Q: What does r2SCAN give for the (130) surface of NiCuAl (space group Cmcm) (no spin)?
A: The surface energy is 2.0 J m-2.

Q: What does r2SCAN give for the (211) surface of TiW7 (space group Im-3m)?
A: The surface energy is 3.6 J m-2.

Task: estimate the r2SCAN result for Gd3AlO6(012) surface (space group P-1).
Answer: surface energy 0.9 J m-2

Task: estimate the r²SCAN+rVV10 result for In4S(101) surface (space group I4/m) (remark: perhaps lowered by a distortion).
Answer: surface energy 0.4 J m-2

Q: What does r2SCAN give for YPt2In(10-13) surface (space group P6_3/mmc)?
A: The surface energy is 1.3 J m-2.

Q: What does r²SCAN+rVV10 give for the (111) surface of Cu2TeSe2 (space group C2/m) (remark: perhaps lowered by a distortion)?
A: The surface energy is 0.1 J m-2.

Q: What does r2SCAN give for Bi7Ta3O18(20-1) surface (space group C2/m)?
A: The surface energy is 0.7 J m-2.

Q: What does r2SCAN give for the (111) surface of Fe3Co7 (space group P4/mmm)?
A: The surface energy is 2.8 J m-2.

Q: What does r²SCAN+rVV10 give for Ge2AsTe6(10-1) surface (space group C2/c)?
A: The surface energy is 0.4 J m-2.

Q: What does r2SCAN give for D019 Co3Pt(0001) surface?
A: The surface energy is 2.1 J m-2.

Task: estimate the r2SCAN result for CaFe3O5(130) surface (space group Cmcm).
Answer: surface energy 0.8 J m-2

Q: What does r²SCAN+rVV10 give for the (211) surface of chalcopyrite Ga2AsP (space group I-42d)?
A: The surface energy is 1.1 J m-2.